According to HSE06, Pca21-phase Hf0.5Zr0.5O2 doped with 12.5% Y and 6.25% Ce (cation-site basis) and containing 3.12% compensating O vacancies (O-site basis) (fully relaxed, single Hf13Zr13Y4Ce2O62 SQS) (remark: not checked against measurements; the polar phase is strongly distorted; a more distorted form of the stress-free polar phase is lower) has an a-axis lattice constant of 5.246 angstrom, a lattice parameter b of 5.127 angstrom and a unit-cell edge c of 5.143 angstrom.
According to PBEsol + defect scattering theory, C_i in Cu (copper) [Fm-3m] has a residual resistivity per atomic percent in the dilute limit of 8.11 μΩ cm per at.%.